First-principles data

Ir<sub>5</sub>RhAl<sub>6</sub> (Cmmm) was studied in BLYP (remark: doubtful: it includes the strain energy of another functional's geometry), where its E<sub>form</sub> equals -0.95 eV atom⁻¹.